DFT results

MgCl2 (10-14) surface, ligand transfer Cl* + Hacnac → acnac* + HCl (acnac = 4-iminopent-2-en-2-olate), which hands acnac to a top Mg atom (originally bonded to 5 Cl), 1.56 nm^2 surface supercell by HSE06-D3(BJ)//r2SCAN+rVV10 (remark: not checked against measurements) -> energy of adsorption before the reaction step (negative if bound) -1.51 eV, final-state energy before desorption, relative to the separated reactants 0.12 eV, ΔEr between separated reactants and separated products, surface in its lowest-lying structure found 0.11 eV
H/Si0.5Ge0.5(100)-(2×1) at a coverage of one H on each dimer atom, etch step Cl2(g) → Cl (on a further Ge) + Cl (on a further Si), with the surface's Ge-Si parted (the first reaction of Cl2 near the Si-Ge dimer bond of (*GeH)(*Si)2SiH), at a site with one Si that starts bonded to H at 1.49, Si at 2.35, Si at 2.36 and Ge at 2.46 Å, 1.22 nm² cell by r2SCAN+rVV10 (remark: one random arrangement of the alloy) -> change in surface-normal dipole per cell at the TS vs. the pre-reaction surface (outward positive) -0.58 e Å, Hirshfeld charge of the reacting Si in the TS 0.07 e, dipole change Δμ per cell along the outward surface normal (adsorbed-product state minus starting surface) -0.27 e Å
luzonite Ga0.75Al0.25As (space group P-43m, No. 215), hydrogen on the arsenic site, ordered alloy by DD-RSH-CAM (remark: a further charge may be stable) -> upper limit of the stable charge-state range 2 e, lowest value of q among the stable charge states -2 e
monoclinic ZrO2, tellurium on the oxygen site, charge +1, spin 1/2, on the O site with 3 Zr at a mean 2.09 Å, about C1 symmetry, nucleus: O with 3 Zr at 2.05 to 2.18 Å, 3.24 Å from the atom with the most spin by PBEsol on HSE06 geometries (remark: this charge is never the stable one) -> ¹⁷O isotropic hyperfine coupling constant -4.42 MHz, ¹⁷O anisotropic hfi parameter (A∥ − a)/2 -2.48 MHz, ¹⁷O quadrupole coupling constant -0.69 MHz, site spin magnetisation (Voronoi-cell integration) 0.027 electrons
rutile GeO2, pair made of nitrogen on the oxygen site and nitrogen on the oxygen site, charge +1, spin 1/2, about C1 symmetry, nucleus: O with 3 Ge at 1.87 to 1.92 Å, 2.46 Å from the atom with the most spin by PBEsol on HSE06 geometries (remark: this charge is never the stable one) -> ¹⁷O isotropic hyperfine coupling constant 1.16 MHz, ¹⁷O anisotropic hfi parameter (A∥ − a)/2 -13.8 MHz, ¹⁷O quadrupole coupling constant 6.64 MHz, site spin magnetisation (Voronoi-cell integration) 0.081 electrons
HfSi2 (space group Cmcm, No. 63), isolated [001] nanowire with a diameter of 0.41 nm, made, longitudinal transport at 300 K, one 3-atom HfSi2 unit per period by PBEsol on rescaled r2SCAN geometries (remark: not checked against measurements; functionals differ widely on its moments) -> ballistic conductance for a Fermi level shift of -0.2 eV 2.07 G₀, ballistic conductance for a Fermi level shift of -0.1 eV 1.96 G₀, ballistic conductance for a Fermi level shift of +0.1 eV 3.48 G₀, ballistic conductance for a Fermi level shift of +0.2 eV 2.64 G₀
hydroxylated monoclinic HfO2(001), with 7.6 bridging OH per nm², band of the bend of OH bonded to two Hf (the lower in wavenumber of 2 such; 3 modes per cell) at the reacting site before the step O-H* + O-MoO2Cl* → (O)2MoO2* + HCl (earlier: MoO2Cl2 binds at O-H and loses Cl as HCl), 1.1 nm² cell by rev-vdW-DF2 (remark: such values missed their lab check in r2SCAN+rVV10) -> intensity-weighted average harmonic wavenumber 764 1/cm
reaction Ir(EtCp)(chd)* → Ir(cyclo[C(CHCH3)CHCHCHCH])(chd)* + H* on Ir(111) precovered with 3.7 NH per nm², 1.61 nm² cell, chd: 1,3-cyclohexadiene by RPBE//rev-vdW-DF2 (remark: the layer has a lower arrangement that the search missed; the search may have missed a lower arrangement of the layer; the reactant is unbound in this method, so this means little) -> activation energy from the adsorbed reactant 1.85 eV
acetic acid adsorbed on zinc-blende ZnS(110), with one H2S for each top Zn, a third of them split into SH and H, coverage 0.82 per nm², intact by HSE06-D3//r2SCAN+rVV10 (remark: not checked against measurements) -> adsorbate binding energy Eb (more negative = stronger binding) -0.69 eV
gaseous Te(NEt2)(OH), name: (diethylamido)(hydroxo)tellurium by ωB97M-V without VV10//ωB97X-D3(BJ) -> dipole moment 1.77 D
quartz (SiO2) (space group P3_221, No. 154), pair made of potassium at an interstitial site and carbon on the silicon site, charge 0, spin 1/2, about C1 symmetry, nucleus: Si with 4 O at 1.60 to 1.64 Å, 2.67 Å from the atom with the most spin by HSE06 -> site spin magnetisation (Voronoi-cell integration) 0.004 electrons, net s-electron spin within the atom's projector augmented-wave sphere 0.001 electrons, spin-up minus spin-down p occupation in the atom's PAW sphere 0.002 electrons, atomic d spin population ρd (PAW sphere) 0.001 electrons
an O vacancy with added S near the interface of amorphous HfO2 on amorphous InGaZnO4, 0.0 Å into the amorphous HfO2 from interface 1 by HSE06 (remark: one site in one model) -> net spin moment of the cell at charge +4 0.00 μ_B, minimum bond length at the S atom (S–O bond), charge state +4 1.551 Å, Q(S) from IAO analysis, charge state +4 1.03 e